We ran r²SCAN on a neutral Mg vacancy (next to 4 Mg and 4 Zn) in Mg2ScZn [F-43m] (32-atom cell) and found that its N(E) within ~0.4 eV of E_F is 0.405 states/eV per atom.
When a neutral interstitial H atom in tetragonal SnGe3 [I-42d, no. 122] (32-atom cell, Ge-rich) is calculated with PBEsol, the formation enthalpy is 1.21 eV.
We ran HISS on a (100)-oriented surface of tetragonal YRh2Zn2 [P4/mbm, no. 127] (10.8 Å film) and found that its vacuum work function is 4.36 eV.
When monoclinic Cs7Fe4F15 [P2_1/c, no. 14] is calculated with TPSS, the computed maximum gap around the Fermi energy is 0.923 eV and the computed E_LUMO − E_HOMO is 0.462 eV.